Computed values

HSE gives Hf₂La₂O₅Se₂ (space group I4/mmm, No. 139) (+0.75% (001) biaxial strain) a theoretical band gap E_g of 2.90 eV.

HSE gives GaHg₂PtGd₄ (space group Pmmm, No. 47) a theoretical band gap E_g of 0.00 eV.

TASK predicts that MnAlBSnO₆ (space group R3, No. 146) has a theoretical band gap E_g of 2.22 eV.

GGA-PBEsol predicts that AgCuIn (space group P-6m2) has a theoretical band gap E_g of 0.00 eV.

HISS gives C₈H₅ClN₄ (space group P-1, No. 2) (pressurized to 3 GPa) a theoretical band gap E_g of 3.62 eV.

GW (G₀W₀@r2SCAN) gives ScSb₃Se₄Te₂ (space group Cm, No. 8) ([010] axis strained uniaxially by -1%) a theoretical band gap E_g of 1.00 eV.

HSE06+D3(BJ) predicts that Te (space group P4₁, No. 76) has a theoretical band gap E_g of 0.62 eV. Experiment gives Te (P3121) a band gap of 0.33 eV (298 K).

HSE gives SnIn₂CdAs₃P (space group Cm, No. 8) (Cm atomic arrangement with 67% mixed pairs) a theoretical band gap E_g of 0.56 eV.

HISS+SOC gives HfPo (space group P6₃/mmc, No. 194) a theoretical band gap E_g of 0.00 eV.

LDA predicts that Cu3Ir4 (space group I4/mmm) has a theoretical band gap E_g of 0.00 eV.

HSE06@PBE predicts that BiBa₂SbO₆ (space group C2/m, No. 12) has a theoretical band gap E_g of 2.72 eV.

HSE predicts that BaPtIrSi2 (space group I-4m2) has a theoretical band gap E_g of 0.00 eV.